formula, symmetry, case, functional, remark, defect formation enthalpy ΔHf [eV]
Cr₂Rh₃, I4/mmm, "neutral antisite Cr on the Rh sublattice (next to 4 Cr and 8 Rh), 25-atom cell, Cr-rich", MS-PBEl, doubtful: it includes the strain energy of another functional's geometry, -0.54
CrMo₃C₂N₂, P3m1, "neutral antisite N on the C sublattice (next to 6 Mo), 32-atom cell, from the pure elements", PBEsol, -, -0.96